First-principles data

gas-phase protolysis Pt(MeCp)(CH3)Cl2 + HCl → Pt(MeCp)Cl3 + CH4 / PW6B95-D3(BJ)//ωB97X-D3(BJ) (remark: the same calculation in ωB97M-V missed its lab check on activation energies) / transition-state enthalpy at 298 K (relative to the separated reactants, singlet path, step 1 of 2): 154.0 kJ/mol
α-quartz silica [#154], Pb$_{Si}$, charge -1, spin 1/2, about C1 symmetry, nucleus: Pb with 4 O at 2.10 to 2.18 Å, part of the defect and with the most spin / DD-PBE0 on HSE06 geometries / net spin on the atom (in its Voronoi cell): 0.346 electrons
reaction NH* + O* → OH* + N* on Si-terminated CoSi2(111) precovered with 9.9 N per nm², lateral cell area: 1.12 nm² / RPBE//rev-vdW-DF2 (remark: the surface itself rearranges; the layer rearranges into a higher form than its reference, and a lower one may exist; an adsorbed state may be short-lived; the program warned about an electronic state; may include a further rebuilding of the surface; a lower minimum lies just before the saddle) / activation barrier from the separately adsorbed reactants: 0.46 eV
β-ZrF$_{4}$(100) plus one ZrF$_{4}$ formula unit, reaction Zr(OiPr)2* + 2 F* → ZrF2(OiPr)2(g) at the added Zr atom (originally bonded to 6 F), A = 1.54 nm² per surface cell / RPBE//r2SCAN+rVV10 (remark: not checked against measurements; a state may be metastable) / desorption energy of the etch product: -0.41 eV
the reaction MoO2Cl2* → MoO2Cl* + Cl* on Si-terminated tetragonal MoSi2(112) precovered with 5.6 I per nm², 1.24 nm² cell / harmonic transition-state theory on RPBE//rev-vdW-DF2 (remark: the surface itself rearranges; the layer rearranges into a higher form than its reference, and a lower one may exist; the search may have missed a lower arrangement of the layer; only an estimate, as no saddle converged; may be too fast, as any rise to the separated fragments isn't counted; further bonds break past the saddle; the reactant is unbound in this method, so this means little) / log10 of the forward rate constant in s⁻¹ (200 °C): 7.7 / log10 of the forward rate constant in s⁻¹ (300 °C): 8.6 / log10 of the forward rate constant in s⁻¹ (400 °C): 9.2
single ruthenium adatom at the W-substituted A step (square microfacet) of Ru(0001), W in every third edge site / transition-state theory on r2SCAN+rVV10 with PBEsol's prefactor (remark: this method missed its lab check on barriers; the slab's magnetism may be an artefact; the added element's arrangement is assumed) / rate per path of descending the step by a hop (25 °C): 0.00046 s⁻¹ / rate per path of descending the step by a hop (100 °C): 0.71 s⁻¹ / rate per path of descending the step by a hop (250 °C): 3100 s⁻¹ / rate per path of descending the step by a hop (400 °C): 320000 s⁻¹
bare W(110) surface, ordered monolayer of the thiol C18H38S (R-SH → RS* + ½ H2, R = octadecyl), areal density 4.04 nm⁻², 2-molecule supercell / rev-vdW-DF2 (remark: not checked against measurements) / reaction energy per molecule (from the uncoated surface and the gas, negative if favourable): -3.84 eV / reaction energy per area (from the uncoated surface and the gas, negative if favourable): -15.5 eV/nm² / work function of the uncoated surface: 5.09 eV
originally bare (1$\bar{1}$02) face of alpha-Al$_{2}$O$_{3}$ after uptake of 8.2 HBr molecules per square nanometer, A = 1.22 nm² per surface cell / r2SCAN+rVV10 (remark: a rebuilt layer, which a real surface needn't reach) / mean Bader charge before the modification (lifted surface Al bonded to 2 Br of the added atoms): 2.58 e / mean Bader charge after the modification (lifted surface Al bonded to 2 Br of the added atoms): 2.51 e / mean length of the intact back bonds to O before the modification (lifted surface Al bonded to 2 Br of the added atoms): 1.800 Å / mean length of the intact back bonds to O after the modification (lifted surface Al bonded to 2 Br of the added atoms): 1.752 Å
monoclinic zirconia [#14], Au$_{Zr}$, spin-polarized, total moment 1 μB at charge state +2 and 0 μB at charge state +1, not the lowest-energy structure but a metastable one at charge state +1 / DD-r2SCAN (remark: such values missed their lab check) / vertical emission energy if radiative (electron capture at charge +2): 3.99 eV
lone In adatom on F/Si(111) with every first-layer Si atom bearing one F / r2SCAN+rVV10 (remark: this method missed its lab check on metal adatoms; may depend on the cell and k-mesh; an idealized termination) / adsorption energy from the free atom (negative if bound): -1.673 eV
amorphous indium gallium oxide with an atomic In:Ga ratio of 1:2, O atom (bonded to 1 In and 1 Ga; 2.88 Å from the defect) at interstitial H (charge -1; as H on metal; nearest metals Ga at 1.6 Å, In at 1.9 Å, Ga at 2.9 Å, Ga at 3.3 Å and In at 3.6 Å) / r2SCAN (remark: such values missed their lab check; a learned potential made the glass; usually not the lowest form at this charge) / quadrupole coupling C_Q of ¹⁷O: -5.70 MHz / field-gradient asymmetry η: 0.59
the aqueous cleavage of the Nb-O bond of NbO(OH)2-ONbO(OH)2 (a cluster model of Nb2O5) by HF, 3 further explicit waters, etchant at 1 mol/L, a path on which the metal first binds the new group / ωB97M-V/C-PCM//B3LYP-D4 (remark: this method missed its lab check; the change with temperature is unreliable; the metal has fewer neighbors than in many solids, so may react far more easily than its film; the metal may hold too few waters; ωB97M-V's barriers on metals are below measured ones; forms with a further bridge, which can be much lower, were left out) / log10 of the Eyring rate per bond in s⁻¹ (80 °C, 1 mol/L of etchant): 6.5
amorphous gallium zinc oxide with an atomic Ga:Zn ratio of 1:1, O atom (of a hydroxyl; neighbours Ga at 1.85 Å (which has 4 O), Zn at 1.97 Å (4 O); H at 0.971 Å; 0.97 Å from the defect) at interstitial H (charge +1; as a hydroxyl; nearest metals Ga at 2.4 Å, Zn at 2.6 Å, Ga at 2.7 Å, Zn at 2.9 Å and Ga at 3.1 Å), spectral broadening 1 eV, measured ZnO peak used as the energy calibration standard / r2SCAN with half a core hole (remark: not checked against measurements; a learned potential made the glass) / peak cross-section of the O K-edge absorption (the only peak): 1.45 Mb
gaseous gallium monochloride (GaCl), Cl atom (bonded to Ga), molecule in vacuo / all-electron r2SCAN ΔSCF on r2SCAN+rVV10 geometries (remark: its lab check passed, but lacked some of these elements) / core-level Cl 2p3/2 binding-energy shift (relative to Cl bonded to H in gaseous HCl): -2.38 eV
amorphous In-Ga-Zn-O (In:Ga:Zn = 2:3:1), Ga atom (bonded to 4 O at 1.83 to 1.90 Å), non-defective cell, melt-quench realization 6 / r2SCAN with semicore states (remark: such values missed their lab check; a learned potential made the glass; the sign means little, as η is near 1) / quadrupole coupling C_Q of ⁷¹Ga: 16.5 MHz
the reaction NiCp2* → Ni(cyclo[CCHCHCHCH])(Cp)* + H* on Ni/Si-terminated NiSi(111) precovered with 5.2 Cl per nm², 1.54 nm² cell / harmonic transition-state theory on rev-vdW-DF2 (remark: this method missed its lab check on clean surfaces' barriers; the layer rearranges into a higher form than its reference, and a lower one may exist; the search may have missed a lower arrangement of the layer; may be too fast, as any rise to the separated fragments isn't counted) / log10 of the forward rate constant in s⁻¹ (200 °C): 3.2 / log10 of the forward rate constant in s⁻¹ (300 °C): 5.0 / log10 of the forward rate constant in s⁻¹ (400 °C): 6.4